Simulation summary

crystal, symmetry, functional, Pugh's ratio B/G, v_l [km/s], transverse speed of sound [km/s], mean sound speed [km/s], T_D [K], theoretical minimum κ_L [W/(m·K)]
lead caproate, P-1, r²SCAN+rVV10, 2.08, 3.23, 1.75, 1.95, 284, 0.90
La6IrO12, R-3, r²SCAN, 2.49, 5.48, 2.80, 3.14, 371, 0.97